Calculated properties

Task: estimate the r²SCAN with HSE06 band edges result for Ga deposited on 6H-SiC (000-1) (remark: this method failed its lab check).
Answer: electron injection barrier 2.04 eV and hole injection barrier 0.87 eV

Q: What does r²SCAN+rVV10 with HSE06 band edges give for cubic TiN (100) deposited on zinc-blende AlSb (110) (remark: this method failed a lab check: a barrier's change between two metals on one substrate)?
A: The electron injection barrier is 1.02 eV and the hole injection barrier is 0.54 eV.

Q: What does r²SCAN with HSE06 band edges give for PdCu3 on BeTe(001) (remark: this method failed its lab check)?
A: The electron injection barrier is 2.14 eV and the hole injection barrier is 0.27 eV.

Task: estimate the r²SCAN+rVV10 with HSE06 band edges result for R-3m Pt3Te4(0001) on Pnma YAlO3(110) (remark: this method failed a lab check: a barrier's change between two metals on one substrate).
Answer: electron injection barrier 4.25 eV and hole injection barrier 3.11 eV

Q: What does r²SCAN with HSE06 band edges give for Sc$_3$In deposited on Ge (111) (remark: this method failed its lab check)?
A: The electron injection barrier is 0.38 eV and the hole injection barrier is 0.27 eV.

Task: estimate the r²SCAN+rVV10 with HSE06 band edges result for Fm-3m LaSb(100) on P-3m1 SnS2(0001) (remark: this method failed a lab check: a barrier's change between two metals on one substrate).
Answer: electron injection barrier 0.22 eV and hole injection barrier 2.07 eV

Task: estimate the r²SCAN with hybrid band edges result for 4H-SiC covered by a-B$_{0.8}$Dy$_{0.2}$O$_{1.5}$ (remark: a learned potential made the glass; this method failed a lab check: barrier for electrons; 4f levels left out).
Answer: conduction band offset (insulator relative to the semiconductor) 2.288 eV

Task: estimate the r²SCAN with HSE06 band edges result for CuS$_2$ deposited on InAs (110) (remark: this method failed its lab check).
Answer: electron injection barrier -0.44 eV and hole injection barrier 0.69 eV

Task: estimate the r²SCAN with HSE06 band edges result for Ni$_3$Sb deposited on AlGaAs$_2$ (110) (remark: this method failed its lab check).
Answer: electron injection barrier 0.86 eV and hole injection barrier 0.87 eV

Q: What does r²SCAN with HSE06 band edges give for PdH deposited on Ge (100) (remark: this method failed its lab check)?
A: The electron injection barrier is 0.60 eV and the hole injection barrier is 0.05 eV.

Task: estimate the r²SCAN+rVV10 with HSE06 band edges result for the Mg (0001)/1L GaSe junction (remark: this method failed a lab check: a barrier's change between two contacts, against spectra).
Answer: electron injection barrier 0.572 eV and hole injection barrier 2.416 eV

Task: estimate the r²SCAN with HSE06 band edges result for WSi$_2$ deposited on Si (110), with interfacial Au (remark: this method failed its lab check).
Answer: electron injection barrier 0.59 eV and hole injection barrier 0.53 eV

Q: What does HSE give for Ni-for-Ti substitution at the TiSi/Si interface, TiSi(111) ∥ Si(001) (1.12×10¹⁴ per cm²) (remark: another sort of site lies lower; an idealized interface; the same calculation in r2SCAN failed its lab check)?
A: The electron injection barrier at the contact is 0.53 eV and the hole Schottky barrier height is 0.62 eV.

Q: What does r²SCAN with HSE06 band edges give for Re deposited on ZnSe (110) (remark: this method failed a lab check: a barrier's change between two contacts on one III–V crystal; this method failed a lab check: a barrier's change between two nitrides or other such compounds on Si or Ge)?
A: The electron injection barrier is 0.34 eV and the hole injection barrier is 1.96 eV.

Q: What does r²SCAN with HSE06 band edges give for Nb$_5$Si$_3$ deposited on AlP (001) (remark: this method failed its lab check)?
A: The electron injection barrier is 0.68 eV and the hole injection barrier is 1.58 eV.

Q: What does r²SCAN+rVV10 with HSE06 band edges give for fcc Al (111) deposited on cubic Si (111) (remark: this method failed a lab check: a barrier's change between two metals on one substrate)?
A: The electron injection barrier is 0.50 eV and the hole injection barrier is 0.62 eV.
When Al on Si is measured, the Schottky barrier for electrons is 0.7 eV (n-type, cleaved surface, C/V) and the Schottky barrier for holes is 0.58 eV (typical value, p-type).

Q: What does r²SCAN+rVV10 with HSE06 band edges give for hexagonal YCu$_5$ (10-10) deposited on orthorhombic BaTiO$_3$ (100) (remark: this method failed a lab check: a barrier's change between two metals on one substrate)?
A: The electron injection barrier is 0.20 eV and the hole injection barrier is 3.31 eV.

Q: What does r²SCAN+rVV10 with HSE06 band edges give for Ir(111) on TiO2-ended SrTiO3(001) (cubic perovskite structure)?
A: The electron injection barrier is 0.52 eV.

Q: What does r²SCAN give for Sc$_3$Si$_5$(11-20)/Si(001) interface with As substituted for Si (1.12×10¹⁴ per cm²) (remark: an idealized interface; this method failed its lab check)?
A: The electron injection barrier at the contact is 0.10 eV and the hole Schottky barrier height is 0.67 eV.

Q: What does r²SCAN with HSE06 band edges give for Ni$_2$Si deposited on Si (110) (remark: this method failed its lab check)?
A: The electron injection barrier is 0.44 eV and the hole injection barrier is 0.68 eV.
When Ni2Si on Si is measured, the Schottky barrier for electrons is 0.75 eV (n-type, highest reported value).

Task: estimate the r²SCAN with hybrid band edges result for Ga$_2$AsSb covered by a-SiO$_{1.22}$N$_{0.52}$ (remark: a learned potential made the glass; this method failed its lab check).
Answer: conduction band offset (insulator relative to the semiconductor) 3.509 eV and valence band offset (barrier for holes) 2.662 eV

Task: estimate the r²SCAN with HSE06 band edges result for V$_2$H deposited on Si (110) (remark: this method failed its lab check).
Answer: electron injection barrier 0.48 eV and hole injection barrier 0.64 eV

Task: estimate the r²SCAN+rVV10 with HSE06 band edges result for cubic Nb$_3$Sn (111) deposited on trigonal SrMg$_2$Sb$_2$ (0001) (remark: this method failed a lab check: a barrier's change between two metals on one substrate).
Answer: electron injection barrier 0.51 eV and hole injection barrier 0.79 eV

Task: estimate the r²SCAN with HSE06 band edges result for Nb$_3$Ir deposited on α-Ga$_2$O$_3$ (11-20) (remark: this method failed its lab check).
Answer: electron injection barrier 0.62 eV and hole injection barrier 4.01 eV